compound, space group, theory, remark, total magnetic moment per atom [μB per atom]
Al32Na5Ge4, No. 99, r2SCAN+rVV10, the magnetic order is undecided, 0.0
U8HgSr7Ba16O48, No. 139, DFT-HSE06, -, 0.0
Tb2TeS2, No. 71, DFT-r2SCAN, 4f moments left out, 0.0
Cu2Bi2Sr3O8, No. 37, DFT-PBEsol, -, 0.0
La5Si2IF, No. 15, DFT-r2SCAN, -, 0.0
BiBeSrH, No. 166, DFT-r2SCAN, -, 0.0
Ta2NiOs2Rh, Pmma, DFT-PBEsol, -, 0.0
gallium(III) arsenide, No. 136, DFT-r2SCAN, -, 0.0
Sc4Ru3Sn, P4/mmm, DFT-PBEsol, -, 0.0
V4CrAl4Ga2SiO24, No. 1, DFT-r2SCAN, -, 0.0
Zn6Sc2SrLi, No. 160, r2SCAN+rVV10, -, 0.0
Al4Ga3AuCu6O14, No. 146, DFT-r2SCAN, -, 0.0